Zinc at the aluminum position (Zn_Al) (next to 3 P and 1 Sb) in Ga3AlP3Sb in P3m1, trigonal (1 in 6) was studied in PBEsol, where its energy of substitution equals 0.18 eV.
Niobium at the titanium position (Nb_Ti) (13-fold site) in Ti4In2C in I4_1/amd, tetragonal (1 in 16) was studied in HSE06, where its energy of substitution equals 0.18 eV.
Palladium at the iron position (Pd_Fe) in Fe2B in I4/mcm, tetragonal (1 in 16) was studied in SOGGA (remark: doubtful: it includes the strain energy of another functional's geometry), where its energy of substitution equals 1.07 eV.
Within r2SCAN, hafnium at the tantalum position (Hf_Ta) in NaBa3TaO6 in R-3c, rhombohedral (1 in 4) (remark: doubtful) is found to have an energy of substitution of 1.65 eV.
Bi substituting for Ge in GeF2 in P212121 (1 in 8) was studied in r²SCAN+rVV10, where its energy of substitution equals 0.81 eV.
Within PBEsol, aluminum at the germanium position (Al_Ge) (site 4 of 5) in SnGe5Te6 in Cm, monoclinic (1 in 15) is found to have an energy of substitution of -0.06 eV.
Silicon at the aluminum position (Si_Al) (12-fold site) in Pd5Al6 in C2/m, monoclinic (1 in 30) was studied in r2SCAN, where its energy of substitution equals 1.02 eV.
Within r2SCAN, antimony at the copper position (Sb_Cu) in T′-phase La2CuO4 (1 in 5) is found to have an energy of substitution of -0.43 eV.
Silicon at the tin position (Si_Sn) in SnGe3 in R-3m, rhombohedral (1 in 8) was studied in BEEF-vdW (remark: doubtful: it includes the strain energy of another functional's geometry), where its energy of substitution equals 0.11 eV.
Within PBEsol, manganese at the chromium position (Mn_Cr) in CrN in I4/mmm, tetragonal (1 in 16) is found to have an energy of substitution of 0.45 eV.
Manganese at the zirconium position (Mn_Zr) in Co2ZrSi2 in I4/mmm, tetragonal (1 in 5) was studied in LDA (remark: doubtful: it includes the strain energy of another functional's geometry), where its energy of substitution equals 3.75 eV.
Within r²SCAN+rVV10, manganese at the vanadium position (Mn_V) in VNi3Se4 in P-43m, cubic (1 in 4) (remark: doubtful: the cells may be in different spin or electronic states, so their differences needn't come from the stated change) is found to have an energy of substitution of 0.56 eV.
Indium at the silicon position (In_Si) (site 1 of 5) in VCo2NiSi5 in P3m1, trigonal (1 in 20) was studied in SevenNet-l3i5 (machine-learned potential), where its energy of substitution equals 2.09 eV.
Within r²SCAN+rVV10, aluminum at the cobalt position (Al_Co) in V2CoGa in P4/mmm, tetragonal (1 in 8) (remark: doubtful: it includes the strain energy of another functional's geometry) is found to have an energy of substitution of -1.99 eV.
Chromium at the titanium position (Cr_Ti) in 1T-TiS2 (1 in 9) was studied in r²SCAN+rVV10, where its energy of substitution equals 2.31 eV.
Ga substituting for Al (site 3 of 3) in InAl3PAs3 in Pmm2 (1 in 12) was studied in r²SCAN+D3(BJ)-ATM, where its energy of substitution equals 0.41 eV.
Sn substituting for In (site 1 of 7) in Ti5In11 in P4mm (1 in 22) was studied in LDA (remark: doubtful: it includes the strain energy of another functional's geometry), where its energy of substitution equals 0.20 eV.
Within r2SCAN, tin at the aluminum position (Sn_Al) (4-fold site) in Ba5InAl5 in P-6m2, hexagonal (1 in 15) is found to have an energy of substitution of -0.57 eV.
Within LDA, gold at the iridium position (Au_Ir) in V6IrNi in Pm-3, cubic (1 in 4) (remark: doubtful: it includes the strain energy of another functional's geometry) is found to have an energy of substitution of 1.80 eV.
Indium at the aluminum position (In_Al) in NiCu2Al in P4/mmm, tetragonal (1 in 8) was studied in r2SCAN, where its energy of substitution equals 1.23 eV.
Within PET-OMat-S (machine-learned potential), nickel at the rhodium position (Ni_Rh) in C15 PuRh2 (1 in 16) is found to have an energy of substitution of 0.02 eV.
Calcium at the lanthanum position (Ca_La) (8-fold site) in monoclinic La2SiO5 (1 in 8) was studied in r²SCAN+rVV10, where its energy of substitution equals 4.30 eV.
Cobalt at the rhodium position (Co_Rh) (next to 8 Al and 6 Rh) in Rh4CuAl3 in Pmmm, orthorhombic (1 in 16) was studied in PBEsol, where its energy of substitution equals 1.14 eV.
Cadmium at the tantalum position (Cd_Ta) in C15 TaV2 in Fd-3m, cubic (1 in 8) was studied in HSE06, where its energy of substitution equals 1.54 eV.
Within WC, yttrium at the calcium position (Y_Ca) in Sr2CaCu2 in P4/mbm, tetragonal (1 in 6) (remark: doubtful: it includes the strain energy of another functional's geometry) is found to have an energy of substitution of 0.31 eV.
Within LDA, Bi substituting for Ge (site 3 of 3) in SnGe3SeTe3 in Cm (1 in 18) (remark: doubtful: it includes the strain energy of another functional's geometry) is found to have an energy of substitution of 0.30 eV.
Antimony at the sulfur position (Sb_S) (site 3 of 4) in Zn8S4Se3Te in P3m1, trigonal (1 in 12) was studied in PBEsol, where its energy of substitution equals 2.81 eV.
Within HSE06, Au substituting for Pd in Cs2PdSb2 in C2/c (1 in 6) (remark: doubtful: it includes the strain energy of another functional's geometry) is found to have an energy of substitution of 1.12 eV.
Within LDA, Se substituting for N in Ga4NP2As in Pm (1 in 4) (remark: doubtful: it includes the strain energy of another functional's geometry) is found to have an energy of substitution of -0.30 eV.
Within r²SCAN+SOC, hafnium at the yttrium position (Hf_Y) in Y2RuNi in P4/mmm, tetragonal (1 in 16) is found to have an energy of substitution of -0.46 eV.
Bi substituting for Nb in ferroelectric LiNbO3 in R3c (1 in 8) was studied in PET-OMat-S (machine-learned potential), where its energy of substitution equals 6.57 eV.
Copper at the gold position (Cu_Au) in CrPd2Au in P4/mmm, tetragonal (1 in 8) was studied in r2SCAN, where its energy of substitution equals 0.25 eV.